Computed values

- amorphous InGaZnO4 (cooled at 3 K/ps), O atom (bonded to 1 Ga and 2 Zn at 1.82 to 1.96 Å), defect-free, quenched sample 7: r2SCAN with semicore states (remark: such values missed their lab check; a learned potential made the glass) electric quadrupole coupling constant C_Q of the O-17 nucleus 5.23 MHz